DFT results

NaInSb (space group P1) by hybrid DFT (HSE06) → theoretical largest eigenvalue gap in the neighborhood of the Fermi level 0.296 eV, theoretical E_gap (HOMO-LUMO) 0.296 eV
CsGaBiH (space group P3m1), (11-20) surface, 6.8 Å film by HISS → theoretical bandgap 1.75 eV
Ga6Se5S, point defect Te_Se (site 4 of 5) in a sheet, 1 in 15 by HISS → theoretical largest eigenvalue gap in the neighborhood of the Fermi level 3.240 eV, theoretical E_gap (HOMO-LUMO) 3.240 eV
MoW, slab cut parallel to the (111) plane, about 7 Å thick by hybrid DFT (HSE06) → mean density of states in a window of roughly ±0.2 eV centred on E_F 0.652 states/eV per atom
AlB2-type VB2 (space group P6/mmm), La substituting for V, 1 in 8 by hybrid DFT (HSE06) → mean density of states in a window of roughly ±0.4 eV centred on E_F 0.317 states/eV per atom
Nb2MoAlC2 (space group P3m1), neutral Nb vacancy (site 4 of 4), 48-atom cell, from the pure elements by DFT (PBEsol) (remark: doubtful: the cells may differ in a second way, such as a distortion that only some of them made, so their differences needn't come from the stated change) → formation energy E_f 5.61 eV
ZnCuBa2 (space group P63/mmc, hexagonal), point defect Fe_Cu, 1 in 8 by DFT (r2SCAN) (remark: doubtful) → energy of substitution 1.19 eV
Al2GaN3, slab cut parallel to the (010) plane, about 14 Å thick ({110} on the underlying cubic axes), with In for the outermost Al by hybrid DFT (HSE06) → IP 5.85 eV
Tl2Ag2USe4 (space group C2/m, monoclinic) by DFT (r2SCAN) → net magnetization 0.22 μ_B/atom
CoPt3Ni2 (space group C2/m) by DFT (PBEsol) → lattice parameter a 13.58 Å, b 2.671 Å, c-axis length 4.497 Å, calculated density 16.32 g/cm3, mean nearest-neighbour (NN) spacing 2.577 Å, lattice angle β of the conventional cell 108.2 degrees
InCuGe2O6 (space group R3, rhombohedral), point defect Sb_Ge (site 1 of 2), 1 in 8 by DFT (r2SCAN) (remark: doubtful: two programs disagree under PBEsol) → mean distance between the dopant and its 6 nearest neighbours 2.039 Å
ZnBeS2 (space group Pmn21, orthorhombic) by WC (remark: doubtful) → harmonic average of the effective mass of holes over crystal directions 0.736 m_0
CdAgNaSe2 (space group P3m1, trigonal), (11-20) slab, 4.3 Å film by rMS-RPBEl → IP 4.50 eV
PuK2Cl6 (space group C2/m, monoclinic), (001) slab, 12.0 Å film by DFT (PBEsol) (remark: doubtful: the cells may differ in a second way, such as a distortion that only some of them made, so their differences needn't come from the stated change) → geometric slab thickness excluding atomic radii 9.097 Å
lithium borohydride phase III, point defect V_Li[0], 48-atom cell by DFT (PBEsol) → average outward relaxation of the first-neighbor shell around the defect 0.041 Å, maximum displacement of a host atom from its unrelaxed position 0.465 Å
Sc2O2ClBr (space group Pmm2, orthorhombic), 2D form, 3 layers by r²SCAN+D3(BJ) (remark: doubtful) → IP 7.78 eV
TiCoScSi2 (space group C2/m, monoclinic), point defect V_Si[0] (3-fold site), 30-atom cell by r²SCAN+rVV10 → mean density of states in a window of roughly ±0.4 eV centred on E_F 0.663 states/eV per atom
InV4C2Sb (space group P-6m2, hexagonal), point defect Ta_V (site 2 of 2), 1 in 16 by r²SCAN+SOC → mean density of states in a window of roughly ±0.4 eV centred on E_F 0.723 states/eV per atom
RhIr9Nb2 (space group P4/mmm, tetragonal), point defect Au_Rh, 1 in 4 by DFT (PBEsol) → mean density of states in a window of roughly ±0.4 eV centred on E_F 0.759 states/eV per atom
Pd5Mn2Mg (space group C2/m, monoclinic), point defect Ag_Pd (next to 2 Mg, 4 Mn and 6 Pd), 1 in 20 by DFT (r2SCAN) → mean density of states in a window of roughly ±0.4 eV centred on E_F 0.325 states/eV per atom, total spin moment m_s of the cell 0.072 μB, maximum site-projected spin moment 4.209 μB
Sc4Pt3Ga (space group R-3m), (11-20) surface, 6.9 Å film by hybrid DFT (HSE06) → work function 3.71 eV
full-Heusler FeCo2Si, point defect Pt_Si, 1 in 8 by DFT (r2SCAN) → lattice parameter a 5.610 Å, mean distance between the dopant and its 8 nearest neighbours 2.539 Å, relative change in volume per atom 0.667 %
Y2CsF7 (space group Cmmm, orthorhombic), point defect V_F[0] (site 1 of 3), 40-atom cell by hybrid DFT (HSE06) → average outward relaxation of the first-neighbor shell around the defect 0.039 Å, maximum displacement of a host atom from its unrelaxed position 0.052 Å
Pd6LaTe2 (space group I4mm, tetragonal) by PET-MAD-S 1.6 (machine-learned potential) → ΔH_f -0.56 eV/atom